DFT results

Within HSE06+D3(BJ), trigonal In9AlGa2Te3Se9 in P31m (remark: doubtful: it includes the strain energy of another functional's geometry) is found to have an alloy formation enthalpy from the P3m1 parent compounds In3GaTeSe3 and In3AlTeSe3 of -1.160 meV/atom.
Within RPBE, neutral antisite germanium on the tin sublattice in monoclinic Sn2GeSiO8 in C2 (24-atom simulation cell, with respect to the elemental phases) (remark: doubtful: it includes the strain energy of another functional's geometry) is found to have an energy of formation of -1.02 eV.
The (11-20) surface of Cs2BrCl in R-3m (5.0 Å film) was studied in GGA-PBE, where its ionisation energy equals 5.51 eV.
Within WC, the (0001) surface plane of α-Zr (thickness t = 10.2 Å) (remark: doubtful: it includes the strain energy of another functional's geometry) is found to have a surface energy per unit area of 1.78 J/m^2. Experimentally, Zr (α (hcp), P63/mmc) has a mean surface energy of 1.9 J/m².
A neutral missing zirconium atom in rhombohedral ZrTaSi2 in R-3m (28-atom supercell) was studied in GGA-PBE, where its density of electronic states g(E) within roughly 0.4 eV on either side of the Fermi level equals 0.539 states/eV per atom.
rhombohedral TiTa3NbC5 in R3m was studied in PW91 (remark: doubtful: it includes the strain energy of another functional's geometry), where its formation energy equals -0.77 eV/atom.
Within PET-MAD-S 1.6 (machine-learned potential), germanium replacing aluminum in cubic Zr6AlSn in Pm-3 (1/4 substitution) is found to have a substitutional energy of -0.52 eV.
cubic Mg3CdO4 in Pm-3m was studied in GGA-PBE, where its V/N equals 11.1 Å³ per atom.
The (11-20) surface plane of trigonal Y3C2I in P-3m1 (thickness t = 5.6 Å) was studied in GGA-PBE, where its surface energy per unit area equals 1.34 J/m^2.
Within RPBE, a (110) film of NbC (about 13 Å thick, with W for the outermost Nb) is found to have a density of electronic states g(E) within roughly 0.2 eV on either side of the Fermi level of 0.383 states/eV per atom.
The (010) surface plane of monoclinic HfZrO4 in P21/m (thickness t = 7.1 Å) was studied in r2SCAN+rVV10, where its conduction band minimum below the vacuum level equals 2.11 eV.
The (11-20) surface plane of hexagonal KMgAs in P63mc (thickness t = 6.7 Å) was studied in HSE06@PBE, where its conduction band minimum below the vacuum level equals 2.84 eV.
orthorhombic Ba2PtAuAs2 in Amm2 was studied in vdW-DF2 (remark: doubtful), where its density of electronic states g(E) within roughly 0.4 eV on either side of the Fermi level equals 0.316 states/eV per atom.
Phosphorus replacing selenium (next to 3 Mo) in hexagonal W3MoS4Se4 in P-6m2 (1/12 substitution) was studied in PBE+D3(BJ), where its a-axis length equals 3.210 Å, its unit-cell parameter c equals 24.66 Å, its mean dopant–neighbour distance over the 3 closest atoms equals 2.406 Å and its lattice volume change on a per-atom basis equals -0.985 %.
A neutral Bi vacancy in a sheet of BiSbTe3 (20-atom cell, from the pure elements) was studied in GGA-PBEsol (remark: doubtful: the cell, or its vacuum, may be too small for this result), where its energy of formation equals 1.99 eV.
Within DFT-LDA, neutral antisite tungsten on the molybdenum sublattice in tetragonal W7Mo in P-4m2 (32-atom supercell) is found to have a density of electronic states g(E) within roughly 0.4 eV on either side of the Fermi level of 0.470 states/eV per atom.